Simulation summary

1. 3 µm thick, 1×10¹⁶ cm⁻³ doped wurtzite GaN drift region: DFT (PBEsol) energy above the binaries 0.0 meV per atom
2. 20 µm thick 3C-C layer with a doping concentration of 5 × 10¹⁵ cm⁻³: DFT (PBEsol) energy above the binaries 0.0 meV per atom
3. 2e15 cm-3 doped 3C-BP of thickness 20 µm: DFT (PBEsol) energy above the binaries 0.0 meV per atom
4. 5 µm thick, 2.3×10¹⁶ cm⁻³ doped wurtzite AlGaN2 drift region: DFT (PBEsol) energy above the binaries 7.9 meV per atom
5. Al3GaSb4 (thickness 0.65 µm, doping 2e16 cm⁻³): DFT (PBEsol) energy above the binaries 3.1 meV per atom
6. 0.8-micrometre layer of (GeSi)(Si) containing 2 × 10¹⁵ dopant atoms per cubic centimetre: DFT (PBEsol) energy above the binaries 7.9 meV per atom
7. 0.6 µm of Ga2AsP, doped to 1e15 cm⁻³: DFT (PBEsol) energy above the binaries 8.4 meV per atom
8. strained In4AsP3 with ε = +1.75%: DFT (PBEsol) energy above the binaries 4.5 meV per atom
9. 10 um, 5E16/cm3 doped 3C-Al3GaN4 drift region: DFT (PBEsol) energy above the binaries 19.3 meV per atom
10. strained Ga3InAs4 with ε = −1.5%: DFT (PBEsol) energy above the binaries 17.3 meV per atom
11. 10 µm thick, 2×10¹⁶ cm⁻³ doped wurtzite AlN drift region: DFT (PBEsol) energy above the binaries 0.0 meV per atom
12. 6 µm thick, 1×10¹⁶ cm⁻³ doped wurtzite SiC drift region: DFT (PBEsol) energy above the binaries 0.6 meV per atom
13. 1.15-micrometre layer of Al3GaAs4 containing 1 × 10¹⁵ dopant atoms per cubic centimetre: DFT (PBEsol) energy above the binaries 3.2 meV per atom
14. strained AlGa3Sb4 with ε = +1.8%: DFT (PBEsol) energy above the binaries 3.2 meV per atom
15. GaIn3P4 (thickness 1.4 µm, doping 3e16 cm⁻³): DFT (PBEsol) energy above the binaries 16.0 meV per atom
16. strained GaIn3As4 with ε = −1.6%: DFT (PBEsol) energy above the binaries 13.2 meV per atom